DFT results

1. HfTi3N (Pmn21): r2SCAN meta-GGA stiffness matrix element C44 79.7 GPa, stiffness matrix element C55 87.3 GPa, stiffness matrix element C66 17.3 GPa
2. Ba2LaCu2CoO7 (Pmmm): r2SCAN+U stiffness matrix element C44 55.7 GPa, stiffness matrix element C55 43.6 GPa, stiffness matrix element C66 85.9 GPa
3. MgRh5Al4 (P4/mmm): r2SCAN meta-GGA stiffness matrix element C11 351 GPa, stiffness matrix element C12 120 GPa, stiffness matrix element C13 112 GPa, stiffness matrix element C33 325 GPa, stiffness matrix element C44 113 GPa, stiffness matrix element C66 113 GPa
4. Rb2CoO3 (Cmce): r2SCAN+U stiffness matrix element C44 10.1 GPa, stiffness matrix element C55 19.1 GPa, stiffness matrix element C66 11.4 GPa
5. K3NbSe4 (Pnma): r2SCAN+rVV10 stiffness matrix element C11 36.8 GPa, stiffness matrix element C12 15.3 GPa, stiffness matrix element C13 10.1 GPa, stiffness matrix element C22 26.5 GPa, stiffness matrix element C23 12.9 GPa, stiffness matrix element C33 31.4 GPa
6. YSc3Pd8Sn4 (R-3m): r2SCAN meta-GGA stiffness matrix element C11 199 GPa, stiffness matrix element C12 106 GPa, stiffness matrix element C13 88.7 GPa, stiffness matrix element C33 162 GPa, stiffness matrix element C44 31.9 GPa, stiffness matrix element C14 19.2 GPa
7. Ba2InGaO5 (Imma): r2SCAN meta-GGA stiffness matrix element C44 48.7 GPa, stiffness matrix element C55 54.1 GPa, stiffness matrix element C66 52.2 GPa
8. C10H18CaO5 (P-1): r2SCAN+rVV10 stiffness matrix element C24 7.7 GPa, stiffness matrix element C25 -2.2 GPa, stiffness matrix element C26 6.8 GPa, stiffness matrix element C34 49.6 GPa, stiffness matrix element C35 -4.9 GPa, stiffness matrix element C36 -0.3 GPa
9. Co2Al (Cmmm): r2SCAN meta-GGA stiffness matrix element C11 360 GPa, stiffness matrix element C12 60.8 GPa, stiffness matrix element C13 138 GPa, stiffness matrix element C22 357 GPa, stiffness matrix element C23 139 GPa, stiffness matrix element C33 279 GPa
10. Sr3MoO6 (R-3): r2SCAN meta-GGA stiffness matrix element C15 7.3 GPa
11. Ag3ZnIn2 (C2/c): r2SCAN meta-GGA stiffness matrix element C44 27.5 GPa, stiffness matrix element C55 31.7 GPa, stiffness matrix element C66 11.9 GPa, stiffness matrix element C15 3.8 GPa, stiffness matrix element C25 -1.4 GPa, stiffness matrix element C35 2.5 GPa
12. AuRu(SO4)2 (P-1): r2SCAN meta-GGA stiffness matrix element C45 -15.9 GPa, stiffness matrix element C46 13.1 GPa, stiffness matrix element C56 -26.7 GPa
13. Mg5ZnGa4 (P4/mmm): r2SCAN meta-GGA stiffness matrix element C11 62.2 GPa, stiffness matrix element C12 42.3 GPa, stiffness matrix element C13 56.4 GPa, stiffness matrix element C33 49.8 GPa, stiffness matrix element C44 29.2 GPa, stiffness matrix element C66 32.7 GPa
14. YSc3Zn2 (Pmc21): r2SCAN meta-GGA stiffness matrix element C44 38.4 GPa, stiffness matrix element C55 55.6 GPa, stiffness matrix element C66 48.4 GPa
15. V6Mo3Cr (P21/m): r2SCAN meta-GGA stiffness matrix element C11 220 GPa, stiffness matrix element C12 130 GPa, stiffness matrix element C13 138 GPa, stiffness matrix element C22 248 GPa, stiffness matrix element C23 143 GPa, stiffness matrix element C33 207 GPa
16. LaIr12B6 (R-3m): r2SCAN meta-GGA stiffness matrix element C11 372 GPa, stiffness matrix element C12 287 GPa, stiffness matrix element C13 204 GPa, stiffness matrix element C33 471 GPa, stiffness matrix element C44 122 GPa, stiffness matrix element C14 -14.8 GPa
17. Sc6GeS3 (P21/m): r2SCAN meta-GGA stiffness matrix element C11 145 GPa, stiffness matrix element C12 49.8 GPa, stiffness matrix element C13 62.7 GPa, stiffness matrix element C22 161 GPa, stiffness matrix element C23 57.9 GPa, stiffness matrix element C33 120 GPa
18. Sc2NiPt9 (P4/mmm): r2SCAN meta-GGA stiffness matrix element C11 312 GPa, stiffness matrix element C12 181 GPa, stiffness matrix element C13 177 GPa, stiffness matrix element C33 315 GPa, stiffness matrix element C44 106 GPa, stiffness matrix element C66 116 GPa
19. BaTi2O5 (C2): r2SCAN meta-GGA stiffness matrix element C44 94.1 GPa, stiffness matrix element C55 76.5 GPa, stiffness matrix element C66 86.8 GPa, stiffness matrix element C15 13.2 GPa, stiffness matrix element C25 -11.3 GPa, stiffness matrix element C35 -1.2 GPa
20. Na2NiSi4O10 (P-1): r2SCAN+U stiffness matrix element C44 32.6 GPa, stiffness matrix element C55 39.6 GPa, stiffness matrix element C66 40.3 GPa, stiffness matrix element C14 3.2 GPa, stiffness matrix element C15 -11.4 GPa, stiffness matrix element C16 -8.1 GPa
21. YIrPdIn (F-43m): r2SCAN meta-GGA stiffness matrix element C11 147 GPa, stiffness matrix element C12 132 GPa, stiffness matrix element C44 55.4 GPa
22. Tutton salt Rb2Mn(SO4)2·6H2O: r2SCAN+U stiffness matrix element C11 36.8 GPa, stiffness matrix element C12 20.5 GPa, stiffness matrix element C13 20.8 GPa, stiffness matrix element C22 42.1 GPa, stiffness matrix element C23 14.7 GPa, stiffness matrix element C33 38.3 GPa
23. ZnSnO3 (R-3c): r2SCAN meta-GGA stiffness matrix element C11 361 GPa, stiffness matrix element C12 172 GPa, stiffness matrix element C13 123 GPa, stiffness matrix element C33 233 GPa, stiffness matrix element C44 86.9 GPa, stiffness matrix element C14 -3.9 GPa
24. Tl2CdGeS4 (I-42m): r2SCAN+rVV10 stiffness matrix element C11 56.3 GPa, stiffness matrix element C12 20.6 GPa, stiffness matrix element C13 20.0 GPa, stiffness matrix element C33 101 GPa, stiffness matrix element C44 10.0 GPa, stiffness matrix element C66 9.1 GPa